LaHTe [P-6m2] / DFT (r2SCAN) / main component V$_{zz}$ of the EFG tensor at La: 4.46 ×10²¹ V/m² / quadrupole asymmetry parameter for lanthanum: 0.00 / absolute value of eQV_zz/h at the lanthanum nucleus: 22.2 MHz / highest La NQR frequency: 4.76 MHz / main component V$_{zz}$ of the EFG tensor at H: -0.33 ×10²¹ V/m² / quadrupole asymmetry parameter for hydrogen: 0.00
Mg$_{2}$BaF$_{8}$ [C2/m] / DFT (r2SCAN) / shortest F–F bond length: 1.42 Å / d$_{NN}$(Mg–F): 1.97 Å / d$_{NN}$(Ba–F): 2.79 Å
ScAg$_{5}$F$_{8}$ [I-4] / r2SCAN + SOC / energy separation of the spin-split valence bands: 2 meV / spin splitting Δ$_{CB}$: 0.00 meV
MoThTe$_{2}$O$_{9}$ [C2/c] / DFT (r2SCAN) / d$_{NN}$(Mo–O): 1.75 Å / d$_{NN}$(Te–O): 1.85 Å / d$_{NN}$(Th–O): 2.28 Å